| Compound | Case | Method | Remark | e33 [C/m2] | e31 [C/m2] | e15 [C/m2] | Effective piezoelectric stress coefficient e31,f of a clamped film [C/m2] |
|---|---|---|---|---|---|---|---|
| wurtzite GaN with Lu on 8.33% of the cation sites | stress-free, one quasi-random Ga44Lu4N48 cell, single domain | r2SCAN+rVV10 | not checked against measurements | 1.03 | -0.49 | -0.30 | -0.82 |